Computed values

Task: estimate the r²SCAN result for a (100)-oriented surface of tetragonal Cr2Tl intermetallic in I4/mmm (slab thickness = 7.6 Å) (remark: doubtful).
Answer: E_surf 1.41 J/m2

Q: What does GGA-PBEsol give for the (111) surface of antifluorite Li2Se in Fm-3m (13.7 Å film)?
A: The E_surf is 0.33 J/m2.

Q: What does PET-OMat-S (machine-learned potential) give for the CuPt-ordered GaInP2(11-20) surface in R3m (slab thickness = 4.0 Å)?
A: The E_surf is 0.48 J/m2.

Q: What does SevenNet-0 (machine-learned potential) give for the cubic ruthenium ditelluride(001) surface (slab thickness = 9.6 Å)?
A: The E_surf is 0.60 J/m2.

Task: estimate the GGA-PBEsol result for a (11-20)-oriented surface of trigonal copper gallium indium oxide (Cu2GaInO4) in P-3m1 (slab thickness = 6.3 Å).
Answer: E_surf 0.79 J/m2

Task: estimate the LDA result for the rock-salt hafnium(IV) carbide(110) surface in Fm-3m (slab thickness = 8.1 Å).
Answer: E_surf 4.10 J/m2
Experimentally, HfC (phase not stated) has a mean surface energy of 1.825 J/m² (1773 K, multiphase equilibrium).

Task: estimate the GGA-PBE result for the B2 iron monoaluminide(110) surface (slab thickness = 10.2 Å).
Answer: E_surf 1.94 J/m2

Task: estimate the GGA-PBEsol result for a (11-20)-oriented surface of rhombohedral ZnSiN2 (zinc silicon nitride) in R-3m (slab thickness = 4.2 Å).
Answer: E_surf 2.62 J/m2

Task: estimate the PBE+U result for the (100) surface of HfTiO4 in I-4m2 (5.8 Å film) (remark: doubtful: the cells may differ in a second way, such as a distortion that only some of them made, so their differences needn't come from the stated change).
Answer: E_surf 0.86 J/m2

Task: estimate the GGA-PBEsol result for a (100)-oriented surface of tetragonal vanadium niobium oxide (VNbO4) in I-4m2 (slab thickness = 3.9 Å).
Answer: E_surf 0.63 J/m2

Q: What does LDA give for a (10-10)-oriented surface of rhombohedral MgAg intermetallic in R-3m (slab thickness = 6.0 Å)?
A: The E_surf is 1.00 J/m2.

Task: estimate the PBE+D3(BJ) result for the (11-20) surface of InGaSb2 in P3m1 (6.7 Å film).
Answer: E_surf 0.54 J/m2